DFT results

one-shot HSE06 on r²SCAN+rVV10 orbitals and geometries run on a free-standing (-111) film of 5 cation layers cut from monoclinic (P21/c) HfO2, with 3 H2O taken up on each face per 44 Å² cell (remark: not checked against measurements; sensitive to the arrangement of H; the k-mesh can miss a band edge) finished: mean electron affinity χ of the two faces, referenced to the bulk conduction band minimum = 1.07 eV
one-shot HSE06 on r²SCAN+rVV10 orbitals and geometries run on isolated slab with 5 metal-atom layers built from bulk ferroelectric Pca21 Hf0.5Zr0.5O2 in the (111) orientation, polar c axis, alternating Hf/Zr planes, 4 × (O → NH) per 45 Å² surface cell on each side (remark: not checked against measurements; sensitive to the arrangement of H; the k-mesh can miss a band edge) finished: electron affinity from the bulk CBM at the positive polar surface = -0.26 eV, electron affinity (EA) based on the bulk conduction band edge, on the face with negative polarisation charge = 1.46 eV
one-shot HSE06 on r²SCAN+rVV10 orbitals and geometries run on free-standing ZrO2 slab (parent phase: non-polar orthorhombic Pbcn, orientation: (100), cation layers: 8), indices defined for lattice constants 5.0, 5.6, 5.2 Å, nothing adsorbed (remark: not checked against measurements; the Pbcn crystal isn't quite a minimum; it may have no barrier to the lower form; only metastable; the k-mesh can miss a band edge) finished: mean electron affinity χ of the two faces, referenced to the bulk conduction band minimum = 2.46 eV